DFT results

formula  symmetry  functional  bulk modulus [GPa]
monoclinic HfSe2Te2V  Cm, no. 8  rVV10  34
Fe2Ga3  P-3m1  LDA  130
rhombohedral Cd5MgTe7Zn  R3m, no. 160  PET-OMAD-S (machine-learned potential)  40
rhombohedral BiGaTe2  R-3m, no. 166  LDA  45